HfSiO4/Si(001) stack, Hf atom (bonded to 6 O at 1.93 to 2.31 Å; 7.0 Å into the amorphous HfSiO4 from the interface) in a stack by HSE06 (remark: one small model of the interface) -> ground-state IAO charge of Hf 1.59 e
amorphous InGaZnO4 with an amorphous HfO2 overlayer, Hf atom (bonded to 5 O at 1.95 to 2.12 Å; 2.8 Å into the amorphous HfO2 from the interface) in a stack by HSE06 (remark: one small model of the interface) -> ground-state IAO charge of Hf 1.54 e
o-Hf0.5Zr0.5O2(100) on a-SiO2, Hf atom (bonded to 6 O at 2.05 to 2.10 Å; 2.2 Å from the defect's centre; 4.1 Å into the orthorhombic Hf0.5Zr0.5O2 from the interface) at an O vacancy (charge +2; 5.7 Å into the orthorhombic Hf0.5Zr0.5O2 from the interface) in a stack by HSE06 (remark: one small model of the interface; the alloy is an ordered stand-in; atoms move off their sites; the defect has rebonded away from its first site) -> ground-state IAO charge of Hf 1.51 e
amorphous HfO2 on amorphous Al2O3, Hf atom (bonded to 7 O at 2.04 to 2.38 Å; 2.9 Å from the defect's centre; 3.2 Å into the amorphous HfO2 from the interface) at an O vacancy (charge +2; 1.7 Å into the amorphous HfO2 from the interface) in a stack by HSE06 (remark: one small model of the interface; includes a wider rearrangement of the stack) -> ground-state IAO charge of Hf 1.61 e
amorphous HfO2 on amorphous SiO2, Hf atom (bonded to 6 O at 1.95 to 2.36 Å and 1 F at 2.09 Å; bonded to the added F; 1.4 Å into the amorphous HfO2 from the interface) at an O vacancy with added F (charge -1; 1.6 Å into the amorphous HfO2 from the interface) in a stack by HSE06 (remark: one small model of the interface; includes a wider rearrangement of the stack; atoms move off their sites) -> ground-state IAO charge of Hf 1.58 e
a-HfO2 on monolayer WS2, Hf atom (bonded to 6 O at 1.93 to 2.26 Å; 6.6 Å into the amorphous HfO2 from the interface) in a stack by HSE06 on HSE06+D3(BJ) geometries (remark: one small model of the interface) -> ground-state IAO charge of Hf 1.54 e
amorphous HfO2 with an amorphous La2O3 overlayer, Hf atom (bonded to 8 O at 2.11 to 2.49 Å; 4.4 Å into the amorphous HfO2 from the interface) in a stack by HSE06 (remark: one small model of the interface) -> ground-state IAO charge of Hf 1.58 e
HfO2/GaAs(110), Hf atom (bonded to 6 O at 2.03 to 2.13 Å; 4.1 Å into the amorphous HfO2 from the interface) in a stack by HSE06 (remark: one small model of the interface) -> ground-state IAO charge of Hf 1.48 e
HfO2/GaN(0001), Hf atom (bonded to 4 O at 2.03 to 2.25 Å and 1 N at 2.21 Å; 1.1 Å into the amorphous HfO2 from the interface at the N face (000-1) of GaN) in a stack by HSE06 (remark: one small model of the interface) -> ground-state IAO charge of Hf 1.60 e
HfO2 on Si(001), Hf atom (bonded to 5 O at 1.98 to 2.08 Å; 2.7 Å into the amorphous HfO2 from the interface) in a stack by HSE06 (remark: one small model of the interface) -> ground-state IAO charge of Hf 1.59 e